Simulation summary

Q: What does RPBE on rescaled r2SCAN geometries give for Cl trapped at a vacancy of Al in OsAl (Pm-3m) (remark: not checked against measurements; the lone vacancy reconstructs, with one Os atom moved from its own site to a site of Al)?
A: The base-10 logarithm of the number of vacancies per host atom needed to bind half of the chlorine atoms at 100 °C is -59.5, the base-10 logarithm of the number of vacancies per host atom needed to bind half of the chlorine atoms at 400 °C is -33.3 and the base-10 logarithm of the number of vacancies per host atom needed to bind half of the chlorine atoms at 800 °C is -21.2.

Task: estimate the optB88-vdW//rev-vdW-DF2 result for the reaction CH2C* → CHC* + H* on Al-terminated RuAl(100) (remark: the same calculation in rev-vdW-DF2 missed its lab check).
Answer: reaction barrier measured from the adsorbed reactant 0.74 eV

Task: estimate the PBE0-D3(BJ) result for the gas-phase reaction BCl3(CO) → BCl3 + CO.
Answer: interatomic distance from boron to the carbon atom of the leaving ligand in the reactant 1.633 Å, total Wiberg-Mayer bond order to the dissociating ligand 0.81, relaxed bond force constant k_relaxed for the bond that dissociates 156 N/m, Q_Bader(L), L = leaving ligand, reactant geometry -0.06 e and electronic dissociation energy to unrelaxed fragments 81 kJ mol⁻¹

Q: What does HSE06//r2SCAN+rVV10 give for the reaction H(surface) + 1/2 F2(g) → F(surface) + 1/2 H2(g) on Si(111), with one H on each top Si atom, after replacing 5.2 H per nm² by F (1.15 nm² cell) (remark: r2SCAN+rVV10 missed its lab check on metals)?
A: The average reaction energy from zero to this coverage is -3.70 eV.

Task: estimate the detailed balance with unit sticking on rev-vdW-DF2 result for CH3C(CH2)OH adsorbed on Ir(111) (remark: this method missed its lab check on binding energies).
Answer: log10(kd/s⁻¹) for desorption at 200 °C 2.4, log10(kd/s⁻¹) for desorption at 300 °C 5.2 and log10(kd/s⁻¹) for desorption at 400 °C 7.1

Task: estimate the PBE0-D3(BJ)/SMD//B3LYP-D4 with 12 explicit outer waters result for the formation of dissolved [Ni(HPO₄)(H₂O)₅] from [Ni(H₂O)₆]²⁺ and HPO₄²⁻ in water with release of H₂O (ligand, in any protonation state: phosphate) (remark: the same calculation in ωB97M-V/SMD missed its lab check; the method's mean absolute error on like measurements is 2.2 log units).
Answer: log stability constant (log₁₀ K) at 25 °C 6.2

Task: estimate the DD-RSH-CAM result for a silicon-on-nitrogen substitution (SiN) in orthorhombic Ta₃N₅ (Cmcm) (site 8f (4 × Ta, mean bond length 2.12 Å)) (remark: a lower state may be missing; an unsure finite-size correction; this method missed its lab check).
Answer: E(+5/+7) - E_VBM 1.80 eV and E_CBM - E(+5/+7) 0.50 eV

Task: estimate the HSE result for an As vacancy near the interface of Al₂O₃ on cation-terminated In₀.₅Ga₀.₅As(001) (within the In₀.₅Ga₀.₅As layer, 7.9 Å from its lower (001) face (cation-terminated) adjoining Al₂O₃ at interface 2, first shell 2 Ga + 2 In) (remark: one site in one model).
Answer: total spin magnetic moment (q = +1) 0.00 μ_B and closest In–In distance across the vacancy at charge +1 3.07 Å